Simulation summary

BiCa2O6Ta [C2/m, No. 12] | WC (remark: doubtful: it includes the strain energy of another functional's geometry) | E_f -2.60 eV per atom
C6Ge3HfTa2 [P3m1, No. 156] | DFT (LDA) (remark: doubtful: it includes the strain energy of another functional's geometry) | E_f 0.31 eV per atom
AlAs4In5Sb2 [Pmm2, No. 25] | DFT (LDA) (remark: doubtful: it includes the strain energy of another functional's geometry) | E_f -0.17 eV per atom
IrRh3W4 [Fmm2, No. 42] | DFT-PBEsol | E_f -0.22 eV per atom
NaSSeY [R3m, No. 160] | AM05 | E_f -1.74 eV per atom
GaIn4Ti5 [P4/mmm, No. 123] | DFT-PBEsol | E_f -0.28 eV per atom
potassium astatide [F-43m, No. 216] | DFT-HSE06 | E_f -1.64 eV per atom
CdHg3Te4 [I-42m] | DFT-HSE06 | E_f -0.36 eV per atom
RbAgF3 [I4/mcm] | SevenNet-0 (machine-learned potential) | E_f -1.84 eV per atom
Mg2ZnP2 [Ibam] | DFT-PBEsol | E_f -0.45 eV per atom
Ti5As3 [P63/mcm] | SevenNet-0 (machine-learned potential) | E_f -0.94 eV per atom
CaGe2IrMn [I-4m2, No. 119] | DFT-HSE06 (remark: doubtful: it includes the strain energy of another functional's geometry) | E_f -0.53 eV per atom
FeHf2Re3 [R-3m, No. 166] | DFT-r2SCAN | E_f -0.41 eV per atom
CoGa4Pd3Sr2 [P-4m2, No. 115] | DFT-PBEsol | E_f -0.58 eV per atom
L10 FeNi [P4/mmm, No. 123] | RPA@PBEsol (remark: doubtful: it includes the strain energy of another functional's geometry) | E_f -0.10 eV per atom
Cr3Zn3O8 [R-3m] | DFT-r2SCAN | E_f -2.07 eV per atom
In3Ir3NbTa2 [Amm2, No. 38] | DFT-PBEsol | E_f -0.28 eV per atom
Al2C6Cl10N2Se4 [P-1, No. 2] | r2SCAN+D3(BJ) | E_f -0.60 eV per atom
C16H8Te3 [P2_12_12_1, No. 19] | vdW-DF-cx (remark: doubtful: it includes the strain energy of another functional's geometry) | E_f 0.26 eV per atom
As3Ca3Mg6NSb2 [P31m, No. 157] | DFT-r2SCAN | E_f -0.97 eV per atom
H6Pb2Zn [P2_1/c, No. 14] | optB88-vdW | E_f 0.30 eV per atom
RuSeTeTi6 [P-6, No. 174] | DFT-HSE06 | E_f -0.63 eV per atom
Ni5Si [C2/m, No. 12] | WC (remark: doubtful: it includes the strain energy of another functional's geometry) | E_f -0.32 eV per atom
Ba2SnTe3 [C2/c, No. 15] | MACE-MPA-0 (machine-learned potential) | E_f -1.27 eV per atom
S3Se2TeZr3 [P3m1, No. 156] | optB88-vdW (remark: doubtful: it includes the strain energy of another functional's geometry) | E_f -1.61 eV per atom
LiNdSe2 [R-3m, No. 166] | DFT-PBEsol | E_f -1.63 eV per atom
TiPtSe2Te2 [Cm] | mBEEF (remark: doubtful: it includes the strain energy of another functional's geometry) | E_f -0.70 eV per atom
Au4Si [I-42m, No. 121] | DFT-HSE06 (remark: doubtful: it includes the strain energy of another functional's geometry) | E_f -0.02 eV per atom
CdFe2Ti [P4/mmm, No. 123] | DFT-PBEsol (remark: doubtful) | E_f 0.08 eV per atom
Cu2GaScS4 [I-4] | MACE-MPA-0 (machine-learned potential) | E_f -0.86 eV per atom
Al2CNOSc [R-3m, No. 166] | DFT-r2SCAN | E_f -1.86 eV per atom
CdTiSi2O7 [C2] | RPA@r2SCAN | E_f -2.77 eV per atom